{"compound": "ordered In0.25Ga0.25Al0.5N", "space_group": "I-4", "method": "r²SCAN", "computed widest gap near the Fermi level [eV]": 2.552, "computed gap between filled and empty levels [eV]": 2.552}
{"compound": "Nb2VSi6", "space_group": "C222", "method": "r²SCAN", "computed band gap [eV]": 0.00}